Formula	Space group	Theory	Result
Al2 N1 P1	P3m1, no. 156	r2SCAN	lattice parameter along the a axis 3.462 Å; c 5.757 Å; volumetric mass density 2.749 g/cm3; average nearest-neighbor distance 2.022 Å; shortest interatomic distance 1.893 Å
indium monochloride (InCl)	Cmcm, no. 63	PBEsol	lattice parameter along the a axis 4.246 Å; lattice parameter b 11.90 Å; c 4.367 Å